[r2SCAN meta-GGA] zinc-blende SiGe, [001], [110] shear strain component = +4.5%: computed E_gap = 0.48 eV [observed: Si0.5Ge0.5 (alloy, amorphous): optical gap 1.43 eV (film, hydrogenated a-Si,Ge:H, about 50 at.% Ge, magnetron sputtered, Tauc plot)]
[DFT (PBEsol)] MgNi2Ga in P63/mmc: DOS near EF (about ±0.2 eV) = 0.545 states/eV per atom, polycrystalline shear modulus in the Voigt-Reuss-Hill approximation = 51.92 GPa, isotropic Young's modulus in the Voigt–Reuss–Hill (VRH) scheme = 133.5 GPa, C11 = 218.0 GPa, C12 = 100.8 GPa, C13 = 55.39 GPa
[DFT (PBEsol)] AlTl3In3As7 in #160: mean atomic volume = 28.2 A^3/atom
[HSE06 hybrid DFT] CaZrGeO5 in C2/c: computed E_gap = 5.67 eV